- monoclinic WO3 (P21/c): r²SCAN+U theoretical density 7.21 g/cm³, energy relative to the most stable decomposition products -57 meV atom⁻¹; vs experimental value: density 7.2 g/cm³ (monoclinic)
- ordered In0.25Ga0.75N (Pmn21): r²SCAN theoretical density 6.41 g/cm³, energy relative to the most stable decomposition products 19 meV atom⁻¹, cohesive energy Ec 4.26 eV per atom
- Sr2Pb (P63/mmc): r²SCAN theoretical density 5.69 g/cm³, energy relative to the most stable decomposition products 43 meV atom⁻¹, cohesive energy Ec 2.81 eV per atom, DOS at the Fermi level 0.08 per eV per atom
- GaO(OH) (Pmn21): r²SCAN theoretical density 3.84 g/cm³, energy relative to the most stable decomposition products 148 meV atom⁻¹, cohesive energy Ec 4.26 eV per atom; vs experimental value: GaO(OH) (orthorhombic, Pnma): density 5.2 g/cm³
- Ti4VC5 (I4/m): GGA-PBEsol theoretical density 5.22 g/cm³, energy relative to the most stable decomposition products 10 meV atom⁻¹, DOS at the Fermi level 0.28 per eV per atom
- SrRh2Si2 (I4/mmm): r²SCAN theoretical density 6.47 g/cm³, energy relative to the most stable decomposition products -108 meV atom⁻¹, cohesive energy Ec 5.37 eV per atom, DOS at the Fermi level 0.27 per eV per atom
- Bi2O2Te (Amm2): r²SCAN theoretical density 8.61 g/cm³, energy relative to the most stable decomposition products 56 meV atom⁻¹, cohesive energy Ec 3.40 eV per atom
- HfTaCo2SnBi (P-4m2): r²SCAN theoretical density 12.16 g/cm³, energy relative to the most stable decomposition products 25 meV atom⁻¹, cohesive energy Ec 5.15 eV per atom